Calculated properties

Within PET-OMat-S (machine-learned potential), hexagonal Mg2 Pt1 (P6222) is found to have an elastic constant C44 of 19.57 GPa, a Poisson's ratio (Hill average) of 0.319, a longitudinal speed of sound in a polycrystal of 4.127 km/s, a transverse speed of sound in a polycrystal of 2.127 km/s and an elastic Debye temperature of 265.0 K.
Within PET-MAD-S 1.6+D3(BJ) (machine-learned potential), rhombohedral In1 N4 Sc1 Y2 (R3m) is found to have an elastic constant C44 of 96.37 GPa, a Poisson's ratio (Hill average) of 0.236, a longitudinal speed of sound in a polycrystal of 7.120 km/s, a transverse speed of sound in a polycrystal of 4.183 km/s and an elastic Debye temperature of 585.0 K.